Computed values

[r2SCAN meta-GGA] Lu2B4O9 (Pc): net magnetic moment = 0.0 μB per atom
[r2SCAN meta-GGA] MnCo2AlGe2 (P-3m1): net magnetic moment = 0.8 μB per atom
[optB86b-vdW] Ba5Sb2Te4 (R-3m): net magnetic moment = 0.0 μB per atom
[GGA-PBEsol] Y3Zr3CoSb2 (P-62m) (remark: the magnetic order is undecided): net magnetic moment = 0.1 μB per atom